Calculated properties

formula  space group  case  theory  remark  result
Ge3Si2  R-3m  +3% biaxial strain in the (0001) plane  Tersoff (force field)  -  lowest zone-centre optic mode frequency (negative when imaginary) 65.66 cm⁻¹
BBrCd2ClKO3  R3  -  Hartree-Fock  without LO-TO splitting  maximum zone-center phonon frequency (no LO-TO splitting) 1325 cm⁻¹
Cu2Na2Te4Zr  C2/m  -  rev-vdW-DF2  -  near-Fermi-level density of states (DOS, window half-width ≈ 0.2 eV) 0.144 states/eV per atom
AgMg6Sn  P4/mmm  keeping the Mg6InSn lattice  DFT (PBEsol)  -  calculated band gap 0.0 eV
CuPt5  P4/mmm  -  r²SCAN+SOC  -  cell volume per atom 15 Å^3/atom
MoSSe3Sn  P3m1  under an applied pressure of 1.5 GPa  TM  -  near-Fermi-level density of states (DOS, window half-width ≈ 0.2 eV) 0.278 states/eV per atom
In5N2PSb2  Imm2  -  HSE06 hybrid DFT  -  cell volume per atom 24 Å^3/atom
CdKNaS4Sn  I-4  -  r2SCAN meta-GGA  -  effective mass of electrons 0.32 mₑ
CdCu2SSe3Si  Cm  [100] axis strained uniaxially by +1.6%  HSE06 hybrid DFT  without LO-TO splitting  maximum zone-center phonon frequency (no LO-TO splitting) 473 cm⁻¹
Cu2SiTe3  Cm  -  SevenNet-0 (machine-learned potential)  -  ω_max(Γ) of the simulation cell 330.8 cm⁻¹
BeTe2Zn  Pmn2_1  [001] axis strained uniaxially by -1.2%  r²SCAN+D3(BJ)-ATM  -  one-third of the trace of the high-frequency dielectric tensor 7.369; polarization-averaged long-wavelength refractive index 2.715
Au2SiS3  Cmc21  -  SCAN0  -  calculated band gap 3.0 eV